| Formula | Space group | System | Theory | Remark | Result |
|---|---|---|---|---|---|
| cubic Sc2O3 | Ia-3, No. 206 | F replacing O paired with a H interstitial defect, charge 0, atom: F with 4 Sc at 2.16 to 2.47 Å and 5 O at 2.68 to 2.76 Å, part of the defect | r²SCAN | - | Bader charge of F (ground state) -0.84 e |
| amorphous HfO2 surface with OH at an areal density of 6.7 nm⁻² | - | F atom (bonded to Xe; accepting an H bond from O) of intact adsorbed XeF2, surface coverage 0.84 nm⁻² | r2SCAN on r2SCAN+rVV10 geometries | one small patch, and a learned potential made the glass; at best metastable, as a reacted form is lower | Bader charge of F (ground state) -0.59 e |
| Mo3Si | Pm-3n | F migration by the interstitial mechanism, at the highest saddle for diffusion in three dimensions, F next to 3 Mo and 2 Si | r²SCAN | - | Bader charge of F -0.86 e; Bader volume of F 7.6 Å³ |
| bare TiN (100) substrate | - | F atom (bonded to Ti of the surface) of reacted HF (split into F (on Ti) and H (on Ti)), surface coverage 0.86 nm⁻² | r2SCAN on r2SCAN+rVV10 geometries | other products may be lower | Bader charge of F (ground state) -0.68 e; Bader charge of F (with the core hole, counting its charge) 0.00 e; adsorbate's gain of Bader electrons with the core hole (which overstates the charge transfer) 0.32 |
| Pd2Si | P-62m, No. 189 | diffusion of interstitial F, at the highest-energy saddle point for 3D diffusion, F coordinated by 1 Si | r²SCAN | - | Bader charge of F -0.92 e; Bader volume of F 9.3 Å³ |
| Si(100)-(2×1), with one F on each dimer atom | - | surface F atom (bonded to Al of the adsorbate; 0.7 Å below the adsorbate-free surface's top heavy atom) beside reacted AlCl3 (split into AlCl2F (with F from the slab, on F) and Cl (on Si)), coverage 0.85 per nm² | r2SCAN on r2SCAN+rVV10 geometries | other products may be lower | Bader charge of F (ground state) -0.87 e; Bader charge of F (with the core hole, counting its charge) -0.05 e |
| bare Cu(111) surface | - | F atom (bonded to Mo, and to Cu of the surface; one of 3 alike) of intact adsorbed MoF6, surface coverage 1.14 nm⁻² | r2SCAN on r2SCAN+rVV10 geometries | - | Bader charge of F (ground state) -0.69 e; Bader charge of F (with the core hole, counting its charge) -0.03 e; adsorbate's gain of Bader electrons with the core hole (which overstates the charge transfer) 0.69; range of the initial-state F 1s shifts over the like atoms (highest less lowest) 0.17 eV |
| amorphous Al2O3 surface with OH at an areal density of 7.2 nm⁻² | - | F atom (bonded to Al of the surface; accepting an H bond from O) of reacted F2 (split into 2 × F (on Al)), surface coverage 0.90 nm⁻² | r2SCAN on r2SCAN+rVV10 geometries | one small patch, and a learned potential made the glass; the surface is metastable, as it has a lower form; other products may be lower | Bader charge of F (ground state) -0.84 e; Bader charge of F (with the core hole, counting its charge) 0.00 e; adsorbate's gain of Bader electrons with the core hole (which overstates the charge transfer) 0.13 |
| fluorinated rutile TiO2(110) surface (5.2 terminal F/nm², 5.2 bridging F/nm²) | - | surface F atom (bonded to 2 Ti; 0.6 Å below the surface's top heavy atom; one of 6 alike) | r2SCAN on r2SCAN+rVV10 geometries | one of several forms of this termination; the surface is metastable, as it has a lower form | Bader charge of F (ground state) -0.68 e; Bader charge of F (with the core hole, counting its charge) 0.01 e |
| distorted form of the adsorbate-free c-TaN(100) surface | - | F atom (in F6Mo; bonded to Mo, and to Ta of the surface; one of 4 alike) of reacted MoF6 (split into F5Mo (on N and Ta) and F (on Ta)), surface coverage 0.65 nm⁻² | r2SCAN on r2SCAN+rVV10 geometries | the thin slab distorts; the surface is metastable, as it has a lower form; other products may be lower | Bader charge of F (ground state) -0.70 e; Bader charge of F (with the core hole, counting its charge) -0.03 e; adsorbate's gain of Bader electrons with the core hole (which overstates the charge transfer) 0.52; range of the initial-state F 1s shifts over the like atoms (highest less lowest) 0.07 eV |
| Ta2N | P-31m, No. 162 | fluorine trapped by the tantalum vacancy, F adjacent to 3 Ta and 3 N | r²SCAN | - | Bader charge of F -0.79 e; Bader volume of F 9.5 Å³ |
| α-quartz SiO2(0001) with 9.7 F per nm² | - | surface F atom (bonded to Si; 0.9 Å below the surface's top heavy atom; one of 7 alike) | r2SCAN on r2SCAN+rVV10 geometries | - | Bader charge of F (ground state) -0.83 e; Bader charge of F (with the core hole, counting its charge) 0.00 e |